Calculated properties

potassium lithium lutetium chloride K₂LiLuCl₆ (R3̄m) | LDA | heat of formation: -2.25 eV atom⁻¹
scandium gallium aluminum oxide ScGa₂AlO₆ (Cm) | LDA (remark: doubtful: it includes the strain energy of another functional's geometry) | heat of formation: -2.81 eV atom⁻¹
TaNbN2 (Pmc21) | PBE | heat of formation: -0.80 eV atom⁻¹
cadmium aluminum tin oxide CdAl₂SnO₆ (P6̄m2) | LDA | heat of formation: -1.90 eV atom⁻¹
ordered Hf₀.₅Ti₀.₅SiO₄ (Pmmm) | PBE (remark: doubtful: it includes the strain energy of another functional's geometry) | heat of formation: -2.74 eV atom⁻¹
ordered SnSi₁.₅Ge₀.₅C₂ (Cm) | LDA (remark: doubtful: it includes the strain energy of another functional's geometry) | heat of formation: 0.47 eV atom⁻¹
ordered RuGe₀.₂₅Si₀.₇₅ (R3) | PBE | heat of formation: -0.52 eV atom⁻¹
Co3S4 (Fd-3m) | LDA | heat of formation: -0.76 eV atom⁻¹ [measured: formation enthalpy = -359.2 kJ/mol (298 K)]
lanthanum silver oxide LaAgO₃ (R3̄c), started as R-3c | PBE (remark: doubtful: it includes the strain energy of another functional's geometry) | heat of formation: -1.70 eV atom⁻¹
Ga3As2Sb (Cm) | r2SCAN | heat of formation: -0.35 eV atom⁻¹
MgNi3Si2O8 (P-3m1) | PBE+U | heat of formation: -2.37 eV atom⁻¹
ordered In₀.₂₅Ga₀.₇₅Se (P3m1) | r2SCAN+D4 | heat of formation: -0.66 eV atom⁻¹
Mg3CdO4 (Cm) | MACE-MPA-0 (machine-learned potential) | heat of formation: -2.31 eV atom⁻¹
HfTaN2 (P4/mmm) | PBEsol | heat of formation: -1.46 eV atom⁻¹
ordered GaSe₀.₅S₀.₅ (Pmn2₁) | PBEsol | heat of formation: -0.53 eV atom⁻¹
cesium germanium iodide (Pnma) | MACE-MPA-0 (machine-learned potential) | heat of formation: -0.99 eV atom⁻¹
yttrium scandium indium nitride YSc₂InN₄ (Cccm) | PET-MAD-S 1.6+D3(BJ) (machine-learned potential) | heat of formation: -1.64 eV atom⁻¹
copper titanium oxide CuTiO₂ (R3m) | r2SCAN | heat of formation: -1.89 eV atom⁻¹
ordered Ga₀.₅Al₀.₅As₀.₅Sb₀.₅ (R3m) | PET-OMat-S (machine-learned potential) (remark: doubtful: it includes the strain energy of another functional's geometry) | heat of formation: -0.22 eV atom⁻¹
NiCu₂Al intermetallic (F4̄3m) | LAK | heat of formation: -0.23 eV atom⁻¹
silver barium tin sulfide Ag₂BaSnS₄ (C2/m) | LDA | heat of formation: -0.80 eV atom⁻¹
ordered Ba₀.₅Sr₀.₅Cu₂O₂ (I4̄m2) | MACE-MPA-0+D3(BJ) (machine-learned potential) | heat of formation: -1.44 eV atom⁻¹
Ta2W3C2N3 (P3m1) | PBEsol | heat of formation: -0.70 eV atom⁻¹
BiCu2InO4 (P2/m) | LAK (remark: doubtful: it includes the strain energy of another functional's geometry) | heat of formation: -1.27 eV atom⁻¹